Crystal & Case & Method & Shortest Ru-Ru distance within the cluster [Å] & Shortest distance to a surface O atom [Å] & Net Bader charge on the cluster [e] & Net Hirshfeld spin moment on the cluster [μB] & Adhesion energy against the free cluster frozen in this shape (positive if bound) [eV] \\
\hline
supported 5-atom Ru cluster on hydroxylated m-HfO₂(-111) bearing 2.3 terminal and 2.3 bridging OH groups per square nanometre & lowest-energy 3D or upright configuration & r²SCAN+rVV10 & 2.26 & 2.07 & 0.28 & 3.9 & 5.88 \\